First-principles data

Compound  System  Theory  Remark  Saddle-point energy relative to the isolated reactants [eV]  Surface reaction barrier starting from the adsorbed state [eV]  Transition-state energy difference between the inhibited and uninhibited surfaces (inhibited − uninhibited, each at its best site) [eV]  ΔE_rxn (separated reactants → adsorbed products) [eV]
bare Rh(111)  reaction Ru(tmm)(CO)3 → C7H5O3Ru* + H* (by C-H scission; Ru(tmm)(CO)3 = tricarbonyl(trimethylenemethane)ruthenium) at a full inhibitor layer of aniline (bound by aniline → C6H6N* + ½ H2; 3.0 per nm²), 0.99 nm² cell  optB88-vdW//r2SCAN+rVV10  not checked against measurements; its electronic state is in doubt; r2SCAN+rVV10's magnetism here may be an artefact  1.23  2.15  3.89  0.88